Computed values

r2SCAN gives the V_Hf–Cl complex in hafnium nitride (Fm-3m, cubic) (Cl next to 6 N and 4 Hf) a shortest chlorine-nitrogen distance of 2.32 Å, a shortest chlorine-hafnium distance of 2.72 Å and a Cl offset from the closest perfect-lattice Hf position (a vacancy) of 0.46 Å.